Computed values

[harmonic transition-state theory on RPBE//rev-vdW-DF2] elementary step MoO2I* → MoO2* + I* on Si-terminated MoSi2(10-11) (hexagonal phase) (remark: the surface itself rearranges; the barrier may be too low, as DFT didn't follow the whole path): base-10 logarithm of the per-site reverse rate constant in s⁻¹ at 300 °C and unit coverages = 7.5